Calculated properties

Cs$_2$YbBr$_3$Cl (space group Immm) | DFT-PBEsol | relative permittivity ε$_r$ (electronic contribution, averaged over directions): 2.901 | long-wavelength index of refraction (isotropic average): 1.703
(10-10)-oriented PbCdSe$_2$ surface (space group P6$_3$mc), 7.3 Å slab | rSCAN | conduction band minimum below the vacuum level: 3.80 eV